DFT results

Task: estimate the DD-r2SCAN result for a pair made of H in an interstitial position and H in an interstitial position in wurtzite BeO (most favourable atomic arrangement for each defect charge) (remark: not checked against measurements).
Answer: lowest principal value of the elastic dipole (positive if it expands the crystal) (charge 0) 9.7 eV, middle principal value of the elastic dipole (positive if it expands the crystal) (charge 0) 9.7 eV and highest principal value of the elastic dipole (positive if it expands the crystal) (charge 0) 10.1 eV

Q: What does DD-r2SCAN give for a Hg atom occupying a Ga lattice site in monoclinic Ga₂O₃ (most favourable atomic arrangement for each defect charge) (remark: the supercell may bias an open shell's anisotropy; not checked against measurements)?
A: The lowest principal value of the elastic dipole (positive if it expands the crystal) (charge +1, Fermi level at the valence band top) is 9.1 eV, the middle principal value of the elastic dipole (positive if it expands the crystal) (charge +1, Fermi level at the valence band top) is 12.5 eV and the highest principal value of the elastic dipole (positive if it expands the crystal) (charge +1, Fermi level at the valence band top) is 13.3 eV.

Task: estimate the r2SCAN meta-GGA result for Pt in an interstitial position in sapphire (Al₂O₃) (most favourable atomic arrangement for each defect charge) (remark: not checked against measurements).
Answer: lowest principal value of the elastic dipole (positive if it expands the crystal) (charge +2, Fermi level at the valence band top) 18.7 eV, middle principal value of the elastic dipole (positive if it expands the crystal) (charge +2, Fermi level at the valence band top) 23.7 eV and highest principal value of the elastic dipole (positive if it expands the crystal) (charge +2, Fermi level at the valence band top) 58.5 eV

Task: estimate the HSE06 hybrid DFT result for N on Si's site in diamond cubic Si in Fd-3m (in its lowest form at each charge).
Answer: lowest principal value of the elastic dipole (positive if it expands the crystal) (charge 0) -17.3 eV, middle principal value of the elastic dipole (positive if it expands the crystal) (charge 0) -17.3 eV and highest principal value of the elastic dipole (positive if it expands the crystal) (charge 0) -0.2 eV

Task: estimate the DD-r2SCAN result for a pair made of an Y vacancy and a N atom occupying an O lattice site in cubic Y₂O₃ in Ia-3 (most favourable atomic arrangement for each defect charge) (remark: the supercell may bias an open shell's anisotropy; not checked against measurements).
Answer: lowest principal value of the elastic dipole (positive if it expands the crystal) (charge 0) -4.1 eV, middle principal value of the elastic dipole (positive if it expands the crystal) (charge 0) 7.4 eV and highest principal value of the elastic dipole (positive if it expands the crystal) (charge 0) 8.8 eV

Task: estimate the r2SCAN meta-GGA result for C in an interstitial position in hexagonal La₂O₃ in P-3m1 (in the lowest-energy configuration along its migration path) (remark: a rival form or path lies close; not checked against measurements).
Answer: lowest principal value of the elastic dipole (positive if it expands the crystal) (charge -2, Fermi level at the valence band top) 10.6 eV, middle principal value of the elastic dipole (positive if it expands the crystal) (charge -2, Fermi level at the valence band top) 20.1 eV and highest principal value of the elastic dipole (positive if it expands the crystal) (charge -2, Fermi level at the valence band top) 20.1 eV

Task: estimate the DD-r2SCAN result for interstitial C in α-quartz SiO2 in P3221 (in its lowest form at each charge) (remark: not checked against measurements).
Answer: lowest principal value of the elastic dipole (positive if it expands the crystal) (charge 0) 0.5 eV, middle principal value of the elastic dipole (positive if it expands the crystal) (charge 0) 4.5 eV and highest principal value of the elastic dipole (positive if it expands the crystal) (charge 0) 7.9 eV

Q: What does r2SCAN meta-GGA give for a pair made of a N vacancy and a Mg atom occupying an Al lattice site in w-AlN (most favourable atomic arrangement for each defect charge) (remark: not checked against measurements)?
A: The lowest principal value of the elastic dipole (positive if it expands the crystal) (charge 0) is 2.2 eV, the middle principal value of the elastic dipole (positive if it expands the crystal) (charge 0) is 4.0 eV and the highest principal value of the elastic dipole (positive if it expands the crystal) (charge 0) is 4.7 eV.

Q: What does DD-r2SCAN give for a Zn antisite on the Ga site in ZnGaInO₄ in P2/m (chemically ordered cations, lowest-energy relaxed structure in each charge state) (remark: the supercell may bias an open shell's anisotropy; not checked against measurements)?
A: The lowest principal value of the elastic dipole (positive if it expands the crystal) (charge +1, Fermi level at the valence band top) is 6.4 eV, the middle principal value of the elastic dipole (positive if it expands the crystal) (charge +1, Fermi level at the valence band top) is 8.4 eV and the highest principal value of the elastic dipole (positive if it expands the crystal) (charge +1, Fermi level at the valence band top) is 10.8 eV.

Task: estimate the r2SCAN meta-GGA result for F in an interstitial position in baddeleyite-type HfO₂ (most favourable atomic arrangement for each defect charge) (remark: not checked against measurements).
Answer: lowest principal value of the elastic dipole (positive if it expands the crystal) (charge -1, Fermi level at the valence band top) 1.5 eV, middle principal value of the elastic dipole (positive if it expands the crystal) (charge -1, Fermi level at the valence band top) 4.5 eV and highest principal value of the elastic dipole (positive if it expands the crystal) (charge -1, Fermi level at the valence band top) 7.4 eV

Q: What does HSEsol give for a pair made of a Ga vacancy and a Si atom occupying an In lattice site in CuAu-I ordered In₀.₅Ga₀.₅As in P-4m2 (alloy with ordered site occupancies, energetically preferred defect structure taken separately for each charge) (remark: not checked against measurements)?
A: The lowest principal value of the elastic dipole (positive if it expands the crystal) (charge -1, Fermi level at the valence band top) is -17.9 eV, the middle principal value of the elastic dipole (positive if it expands the crystal) (charge -1, Fermi level at the valence band top) is -12.4 eV and the highest principal value of the elastic dipole (positive if it expands the crystal) (charge -1, Fermi level at the valence band top) is -9.4 eV.

Task: estimate the DD-r2SCAN result for a Zn atom occupying a Mg lattice site in rock salt MgO (most favourable atomic arrangement for each defect charge) (remark: the supercell may bias an open shell's anisotropy; not checked against measurements).
Answer: lowest principal value of the elastic dipole (positive if it expands the crystal) (charge +1, Fermi level at the valence band top) -0.2 eV, middle principal value of the elastic dipole (positive if it expands the crystal) (charge +1, Fermi level at the valence band top) -0.2 eV and highest principal value of the elastic dipole (positive if it expands the crystal) (charge +1, Fermi level at the valence band top) 3.5 eV

Task: estimate the DD-r2SCAN result for a pair made of a Si antisite on the N site and an O atom occupying a N lattice site in beta-Si₃N₄ in P6₃/m (most favourable atomic arrangement for each defect charge) (remark: not checked against measurements).
Answer: lowest principal value of the elastic dipole (positive if it expands the crystal) (charge 0) 3.0 eV, middle principal value of the elastic dipole (positive if it expands the crystal) (charge 0) 22.1 eV and highest principal value of the elastic dipole (positive if it expands the crystal) (charge 0) 28.7 eV

Task: estimate the HSE06 hybrid DFT result for Fe in an interstitial position in bixbyite In₂O₃ in Ia-3 (in the lowest-energy configuration along its migration path) (remark: the supercell may bias an open shell's anisotropy; not checked against measurements).
Answer: lowest principal value of the elastic dipole (positive if it expands the crystal) (charge +3, Fermi level at the valence band top) 9.7 eV, middle principal value of the elastic dipole (positive if it expands the crystal) (charge +3, Fermi level at the valence band top) 9.7 eV and highest principal value of the elastic dipole (positive if it expands the crystal) (charge +3, Fermi level at the valence band top) 17.2 eV

Q: What does HSE06 hybrid DFT give for F on O's site in rutile SnO2 in P42/mnm (in its lowest form at each charge) (remark: not checked against measurements)?
A: The lowest principal value of the elastic dipole (positive if it expands the crystal) (charge +1, Fermi level at the valence band top) is -4.9 eV, the middle principal value of the elastic dipole (positive if it expands the crystal) (charge +1, Fermi level at the valence band top) is 2.4 eV and the highest principal value of the elastic dipole (positive if it expands the crystal) (charge +1, Fermi level at the valence band top) is 6.5 eV.

Q: What does DD-r2SCAN give for a pair made of a N atom occupying a C lattice site and a B atom occupying a C lattice site in 3C-SiC in F-43m (most favourable atomic arrangement for each defect charge) (remark: not checked against measurements)?
A: The lowest principal value of the elastic dipole (positive if it expands the crystal) (charge 0) is 3.0 eV, the middle principal value of the elastic dipole (positive if it expands the crystal) (charge 0) is 3.2 eV and the highest principal value of the elastic dipole (positive if it expands the crystal) (charge 0) is 3.7 eV.

Q: What does DD-r2SCAN give for a pair made of H in an interstitial position and an As atom occupying a N lattice site in wurtzite GaN (most favourable atomic arrangement for each defect charge) (remark: not checked against measurements)?
A: The lowest principal value of the elastic dipole (positive if it expands the crystal) (charge -1, Fermi level at the valence band top) is 25.0 eV, the middle principal value of the elastic dipole (positive if it expands the crystal) (charge -1, Fermi level at the valence band top) is 25.0 eV and the highest principal value of the elastic dipole (positive if it expands the crystal) (charge -1, Fermi level at the valence band top) is 31.8 eV.

Q: What does r2SCAN meta-GGA give for a pair made of H in an interstitial position and an O vacancy in HfSiO₄ in I4₁/amd (most favourable atomic arrangement for each defect charge) (remark: not checked against measurements)?
A: The lowest principal value of the elastic dipole (positive if it expands the crystal) (charge -1, Fermi level at the valence band top) is -8.8 eV, the middle principal value of the elastic dipole (positive if it expands the crystal) (charge -1, Fermi level at the valence band top) is -1.1 eV and the highest principal value of the elastic dipole (positive if it expands the crystal) (charge -1, Fermi level at the valence band top) is 5.8 eV.

Task: estimate the DFT (PBEsol) result for a P atom occupying a Ta lattice site in theta-TaN in P-6m2 (remark: not checked against measurements).
Answer: lowest principal value of the elastic dipole (positive if it expands the crystal) -2.8 eV, middle principal value of the elastic dipole (positive if it expands the crystal) -0.6 eV and highest principal value of the elastic dipole (positive if it expands the crystal) 0.9 eV

Q: What does r2SCAN meta-GGA give for a substitutional Ti atom in C in Fd-3m (most favourable atomic arrangement for each defect charge)?
A: The lowest principal value of the elastic dipole (positive if it expands the crystal) (charge +1, Fermi level at the valence band top) is 14.7 eV, the middle principal value of the elastic dipole (positive if it expands the crystal) (charge +1, Fermi level at the valence band top) is 36.3 eV and the highest principal value of the elastic dipole (positive if it expands the crystal) (charge +1, Fermi level at the valence band top) is 46.0 eV.

Q: What does DFT (PBEsol) give for a pair made of a Pt vacancy and a substitutional Mg atom in face-centered cubic Pt (in the lowest-energy configuration along its migration path) (remark: a rival form or path lies close; this method missed its lab check)?
A: The lowest principal value of the elastic dipole (positive if it expands the crystal) is -12.9 eV, the middle principal value of the elastic dipole (positive if it expands the crystal) is -12.6 eV and the highest principal value of the elastic dipole (positive if it expands the crystal) is -12.6 eV.

Task: estimate the DD-r2SCAN result for a Cl atom occupying a P lattice site in 3C-GaP (most favourable atomic arrangement for each defect charge) (remark: not checked against measurements).
Answer: lowest principal value of the elastic dipole (positive if it expands the crystal) (charge 0) -8.1 eV, middle principal value of the elastic dipole (positive if it expands the crystal) (charge 0) 5.5 eV and highest principal value of the elastic dipole (positive if it expands the crystal) (charge 0) 10.9 eV

Task: estimate the DD-r2SCAN result for a Na atom occupying a Zn lattice site in B4 ZnO (most favourable atomic arrangement for each defect charge) (remark: not checked against measurements).
Answer: lowest principal value of the elastic dipole (positive if it expands the crystal) (charge -1, Fermi level at the valence band top) 4.3 eV, middle principal value of the elastic dipole (positive if it expands the crystal) (charge -1, Fermi level at the valence band top) 4.5 eV and highest principal value of the elastic dipole (positive if it expands the crystal) (charge -1, Fermi level at the valence band top) 4.5 eV

Q: What does HSE06 hybrid DFT give for a pair made of a Zr vacancy and a Cl atom occupying an O lattice site in monoclinic ZrO₂ in P2₁/c (most favourable atomic arrangement for each defect charge) (remark: not checked against measurements)?
A: The lowest principal value of the elastic dipole (positive if it expands the crystal) (charge -3, Fermi level at the valence band top) is 3.4 eV, the middle principal value of the elastic dipole (positive if it expands the crystal) (charge -3, Fermi level at the valence band top) is 10.4 eV and the highest principal value of the elastic dipole (positive if it expands the crystal) (charge -3, Fermi level at the valence band top) is 20.0 eV.

Q: What does HSE06 hybrid DFT give for O in an interstitial position in zinc blende InP in F-43m (in the lowest-energy configuration along its migration path) (remark: the same calculation in r2SCAN missed its lab check)?
A: The lowest principal value of the elastic dipole (positive if it expands the crystal) (charge 0) is 3.0 eV, the middle principal value of the elastic dipole (positive if it expands the crystal) (charge 0) is 3.2 eV and the highest principal value of the elastic dipole (positive if it expands the crystal) (charge 0) is 12.2 eV.

Q: What does DFT (PBEsol) give for a pair made of a Cu vacancy and a substitutional Ag atom in fcc Cu (in the lowest-energy configuration along its migration path) (remark: this method missed its lab check)?
A: The lowest principal value of the elastic dipole (positive if it expands the crystal) is 0.3 eV, the middle principal value of the elastic dipole (positive if it expands the crystal) is 2.1 eV and the highest principal value of the elastic dipole (positive if it expands the crystal) is 2.7 eV.

Task: estimate the r2SCAN meta-GGA result for Ag on Al's site in θ-CuAl2 in I4/mcm (remark: not checked against measurements).
Answer: lowest principal value of the elastic dipole (positive if it expands the crystal) -1.3 eV, middle principal value of the elastic dipole (positive if it expands the crystal) 1.4 eV and highest principal value of the elastic dipole (positive if it expands the crystal) 3.6 eV

Task: estimate the r2SCAN meta-GGA result for B in an interstitial position in α-W (in the lowest-energy configuration along its migration path) (remark: the same calculation in PBEsol missed its lab check).
Answer: lowest principal value of the elastic dipole (positive if it expands the crystal) 12.4 eV, middle principal value of the elastic dipole (positive if it expands the crystal) 12.4 eV and highest principal value of the elastic dipole (positive if it expands the crystal) 32.2 eV

Q: What does r2SCAN meta-GGA give for a pair made of a Si vacancy and a Ge vacancy in zinc blende Si₀.₅Ge₀.₅ in F-43m (alloy with ordered site occupancies, energetically preferred defect structure taken separately for each charge) (remark: the spin is unsure; not checked against measurements)?
A: The lowest principal value of the elastic dipole (positive if it expands the crystal) (charge -3, Fermi level at the valence band top) is -25.2 eV, the middle principal value of the elastic dipole (positive if it expands the crystal) (charge -3, Fermi level at the valence band top) is -13.6 eV and the highest principal value of the elastic dipole (positive if it expands the crystal) (charge -3, Fermi level at the valence band top) is -12.8 eV.